{"compound": "(100)-oriented CaRu3C surface", "space_group": "Pm-3m, no. 221", "method": "r2SCAN", "γ_surf [J/m²]": 1.9}